{"compound": "M'-yttrium orthotantalate", "space_group": "P2/c, monoclinic", "method": "r2SCAN", "minimum first-shell distance around Y [Å]": 2.285, "longest Y–neighbour distance in the first coordination sphere [Å]": 2.525}
{"compound": "LaLuY2O6", "space_group": "Pm, monoclinic", "method": "r2SCAN", "minimum first-shell distance around Y [Å]": 2.173, "longest Y–neighbour distance in the first coordination sphere [Å]": 2.552}
{"compound": "YAgSe2", "space_group": "C2/m, monoclinic", "method": "r2SCAN", "minimum first-shell distance around Y [Å]": 2.865, "longest Y–neighbour distance in the first coordination sphere [Å]": 2.889}
{"compound": "SrYScTe4", "space_group": "P2/m", "method": "HSE06", "minimum first-shell distance around Y [Å]": 3.017, "longest Y–neighbour distance in the first coordination sphere [Å]": 3.073}